Calculated properties

* Sc6CuSe2 (space group P-62m): r2SCAN Sc 3d projected DOS at the Fermi level (states/eV per Sc atom) 1.23, Cu 3d projected DOS at the Fermi level (states/eV per Cu atom) 0.12, Se 4p projected DOS at the Fermi level (states/eV per Se atom) 0.044
* RbV(HPO₃)₂ (space group Cmc2₁): r2SCAN+U rigidity modulus 27.5 GPa, E 70.0 GPa, Poisson's ratio (μ) 0.27, mass density 3.11 g/cc, bulk modulus B 37.1 GPa, AU 3.4
* TiNbCu2Sn4 (space group P4mm): r2SCAN EFG tensor eigenvalue Vzz for Ti -1.67 ×10²¹ V/m², asymmetry parameter of the electric field gradient at Ti 0.00, magnitude of e²qQ/h at the Ti site 9.98 MHz, highest ν_NQR(Ti) 2.14 MHz, EFG tensor eigenvalue Vzz for Nb -5.18 ×10²¹ V/m², asymmetry parameter of the electric field gradient at Nb 0.00
* NbFePt₁₄ (space group P4/mmm): r2SCAN atomic volume 15.2 Å^3/atom